When Co3Cd2B2 in Cmmm is calculated with HSE06, the net magnetization is 0.6 μB/atom.

We ran LDA on ordered Si0.5Ge0.125Sn0.375 in Cmm2 (+4.5% biaxial strain in the (001) plane) and found that its wavenumber of the lowest-lying optical phonon at the Brillouin zone centre (negative if imaginary) is 64.77 cm^-1.

We ran revTPSS on Cd3SeC3 in P-6m2 and found that its formation enthalpy is 0.7 eV atom⁻¹.

When CsPdBr3 in C2/m is calculated with r²SCAN, the wavenumber of the lowest-lying optical phonon at the Brillouin zone centre (negative if imaginary) is 23.75 cm^-1, the average high-frequency dielectric constant is 3.533 and the zero-frequency electronic refractive index (directional average) is 1.880.

When BeZnSe2 in I-42d is calculated with DD-r2SCANH, the computed band gap is 4.0 eV.

We ran r²SCAN on Cu2ZnSnSeTe3 in Cm and found that its theoretical density is 5.896 g/cm^3, its mean nearest-neighbour distance is 2.513 Å, its a-axis lattice constant is 8.489 Å, its b is 8.530 Å, its c-axis lattice parameter is 7.353 Å and its ∠(a, c) of the conventional cell is 125.1 °.

We ran PBEsol on Be3Zn3Se5Te in P3m1 and found that its formation enthalpy is -0.6 eV atom⁻¹.

When MgSnTe2 in R-3m (at 1.5 GPa) is calculated with HSE12s, the computed band gap is 0.0 eV.

When Mg3Ir2Cu in Cmmm is calculated with PBEsol (remark: without LO-TO splitting), the highest-frequency Γ mode without LO–TO splitting is 360 cm^-1.

We ran r²SCAN on HfFeIrAl in F-43m (on the lattice of HfFeIrIn) (remark: doubtful: the run may have ended in a false, metastable or unconverged electronic or spin state) and found that its maximum atom-resolved spin moment is 2.099 μ_B.

When Sc4SSe3Te2 in R3m (on the lattice of In4SSe3Te2) is calculated with rVV10 (remark: without LO-TO splitting), the highest-frequency Γ mode without LO–TO splitting is 263 cm^-1.

We ran HSE06 on Mg2GeSe4 in I-42m (remark: without LO-TO splitting) and found that its highest-frequency Γ mode without LO–TO splitting is 296 cm^-1.

We ran LDA on calcium fluorotitanate in Fm-3m and found that its computed band gap is 4.8 eV.

When Hf2MoPd in Cmmm is calculated with SevenNet-l3i5 (machine-learned potential), the mean atomic volume is 18 Å³ per atom.

When CsBrF2 in P6_3/mmc is calculated with PET-MAD-S 1.6 (machine-learned potential), the mean atomic volume is 31 Å³ per atom.

We ran PBEsol on LiLaScCd in F-43m and found that its D(E) averaged from about 0.2 eV below to about 0.2 eV above EF is 1.469 states/eV per atom, its Fermi-surface average of vF is 2.102 10⁵ m/s, its shear modulus (VRH average) is 16.36 GPa, its modulus of elasticity (Hill average) is 43.88 GPa, its C11 is 55.36 GPa and its C12 is 41.46 GPa.

We ran MS-B86bl on Ta2Si3C5 in P3m1 (-0.75% uniaxial strain along [0001]) and found that its D(E) averaged from about 0.2 eV below to about 0.2 eV above EF is 0.289 states/eV per atom, its strain energy is 0.732 meV atom⁻¹ and its uniaxial stress (tension positive) is -2.682 GPa.

We ran r²SCAN on LaYTl2Te3S in Pm and found that its orientationally averaged effective hole mass (harmonic average) is 0.341 m_e, its maximum phonon frequency at Γ (simulation cell) is 216.1 cm^-1 and its alloy formation enthalpy from the P2/m parent compounds LaYTl2S4 and LaYTl2Te4 is 20.78 meV atom⁻¹.

We ran HSE06 on Ni3WB4 in Cm and found that its mean atomic volume is 9 Å³ per atom.

We ran r²SCAN on Na2SnSTe2 in P3m1 (on the lattice of Ag2SnSTe2) and found that its wavenumber of the lowest-lying optical phonon at the Brillouin zone centre (negative if imaginary) is 63.33 cm^-1.

We ran r²SCAN on TiPtRhZn in I-4m2 (on the lattice of TiPtNiZn) and found that its D(E) averaged from about 0.2 eV below to about 0.2 eV above EF is 0.385 states/eV per atom, its Fermi-surface average of vF is 6.052 10⁵ m/s, its free-carrier plasma energy averaged over all directions is 5.481 eV, its Drude plasma energy ħω_p along the c axis is 7.573 eV, its ⟨ρλ⟩ (orientational average) is 10.80 10⁻¹⁶ Ω m² and its ab-plane ρ × λ is 21.03 10⁻¹⁶ Ω m².

When CdZn6Te7 in R3m is calculated with MACE-MPA-0 (machine-learned potential), the shear modulus (VRH average) is 18.54 GPa, the modulus of elasticity (Hill average) is 48.74 GPa, the C11 is 73.41 GPa, the C12 is 30.99 GPa, the C13 is 26.05 GPa and the C33 is 80.90 GPa.

When CoAgTe4 in P2/m is calculated with HISS (remark: without LO-TO splitting), the highest-frequency Γ mode without LO–TO splitting is 263 cm^-1.

When Al2BN2P in Imm2 is calculated with PBEsol, the speed of sound (longitudinal, polycrystalline) is 10.22 km/s, the isotropic aggregate VS is 5.848 km/s and the ΘD (elastic) is 866.7 K.

When Zr3GeO8 in Pmmm is calculated with rigid-ion Morse (force field), the wavenumber of the lowest-lying optical phonon at the Brillouin zone centre (negative if imaginary) is -28.48 cm^-1.

We ran r²SCAN on NaIn2Cl3 in C2/m and found that its average high-frequency dielectric constant is 4.496 and its zero-frequency electronic refractive index (directional average) is 2.120.

We ran rev-vdW-DF2 on CaGeTeSe in P2/m and found that its mean atomic volume is 28 Å³ per atom.

We ran PBEsol on ZrTiPd in P4/nmm and found that its wavenumber of the lowest-lying optical phonon at the Brillouin zone centre (negative if imaginary) is 87.58 cm^-1.

When TiMoGe2Si2 in Amm2 is calculated with LDA, the mean atomic volume is 14 Å³ per atom.

We ran r²SCAN on Cs3Ag2Br in P4/mmm (on the lattice of Cs3Ag2I) and found that its wavenumber of the lowest-lying optical phonon at the Brillouin zone centre (negative if imaginary) is 24.14 cm^-1.

When Ga3PAsSb in Cm is calculated with r²SCAN (remark: without LO-TO splitting), the highest-frequency Γ mode without LO–TO splitting is 353 cm^-1.

We ran SevenNet-l3i5+D3(BJ) (machine-learned potential) on AgCd2InS4 in I-42m (at 1.5 GPa) and found that its wavenumber of the lowest-lying optical phonon at the Brillouin zone centre (negative if imaginary) is 33.97 cm^-1.